| Compound | System | Functional | Remark | ¹⁷O quadrupolar coupling constant C_Q [MHz] |
|---|---|---|---|---|
| amorphous InGaZnO<sub>4</sub> cooled from the melt at 3 K/ps | O atom (bonded to 3 Ga at 1.90 to 1.92 Å), defect-free, melt-quenched sample 2 | r²SCAN with semicore states | such values missed their lab check; a learned potential made the glass | 6.30 |